1. monoclinic gallium sesquioxide, Hf_Ga-N_O, lowest-energy configuration for each charge state: DFT-HSE06 (remark: the pair may not be bound; the supercell may bias an open shell's anisotropy; not checked against measurements) ∂E^f/∂ε_biax, (001) plane, tensile ε > 0, q = +1, EF = VBM -209 meV/%, strain derivative of the defect formation energy under uniaxial tension along [100], charge state +1, Fermi level at the VBM -55 meV/%
2. α-aluminum(III) oxide, Ca_Al-Cu_i, lowest-energy configuration for each charge state: DD-r2SCAN (remark: the supercell may bias an open shell's anisotropy; not checked against measurements) ∂E^f/∂ε_biax, (001) plane, tensile ε > 0, q = +2, EF = VBM -368 meV/%, minimum ∂E_form/∂ε over orientations, uniaxial tension along [100] with lateral relaxation, charge state +2, Fermi level at Ev -144 meV/%, upper limit over orientations of the formation energy vs. tensile strain slope, uniaxial stress along [100], charge +2, Fermi energy at the valence band edge -121 meV/%
3. alpha-quartz silicon(IV) oxide (space group P3_221), S_O-Na_i, lowest-energy configuration for each charge state: DFT-HSE06 (remark: the supercell may bias an open shell's anisotropy; not checked against measurements) dE_f/dε for biaxial strain in the (001) plane, tension positive, q = 0 -155 meV/%, rate of change of the formation energy with uniaxial-stress tensile strain along [100], q = 0, lowest value over orientations -125 meV/%, strain sensitivity of the defect formation energy under [100] uniaxial tensile stress, signed maximum over orientations (q = 0) -39 meV/%
4. monoclinic HfO2 (space group P21/c), Ta on Hf's site next to Y on Hf's site, in its lowest form at each charge: DD-r2SCAN (remark: the supercell may bias an open shell's anisotropy; not checked against measurements) ∂E^f/∂ε_biax, (001) plane, tensile ε > 0, q = +1, EF = VBM -68 meV/%, strain derivative of the defect formation energy under uniaxial tension along [100], charge state +1, Fermi level at the VBM -6 meV/%
5. monoclinic zirconium(IV) oxide, N_O-Nb_Zr, lowest-energy configuration for each charge state: DFT-HSE06 (remark: the supercell may bias an open shell's anisotropy; not checked against measurements) ∂E^f/∂ε_biax, (001) plane, tensile ε > 0, q = -1, EF = VBM -21 meV/%, strain derivative of the defect formation energy under uniaxial tension along [100], charge state -1, Fermi level at the VBM -29 meV/%
6. MgO (magnesium monoxide), B_Mg-Li_Mg, lowest-energy configuration for each charge state: DFT-HSE06 (remark: the supercell may bias an open shell's anisotropy; not checked against measurements) lower bound over defect orientations of the formation energy change per unit tensile biaxial strain in the (001) plane, charge -1, Fermi level at VBM -30 meV/%, (dE_f/dε_∥)_max over orientations, (001) biaxial strain, tension positive, q = -1, EF = E_VBM 2 meV/%, minimum ∂E_form/∂ε over orientations, uniaxial tension along [110] with lateral relaxation, charge state -1, Fermi level at Ev -47 meV/%, upper limit over orientations of the formation energy vs. tensile strain slope, uniaxial stress along [110], charge -1, Fermi energy at the valence band edge 41 meV/%
7. rhombohedral perovskite lanthanum aluminium oxide, Ca_La-N_O, lowest-energy configuration for each charge state: DFT-HSE06 (remark: rough, as the host's stress is far from linear; the supercell may bias an open shell's anisotropy; depends on the cell's size; not checked against measurements) ∂E^f/∂ε_biax, (001) plane, tensile ε > 0, q = +3, EF = VBM -44 meV/%, minimum ∂E_form/∂ε over orientations, uniaxial tension along [100] with lateral relaxation, charge state +3, Fermi level at Ev -49 meV/%, upper limit over orientations of the formation energy vs. tensile strain slope, uniaxial stress along [100], charge +3, Fermi energy at the valence band edge 25 meV/%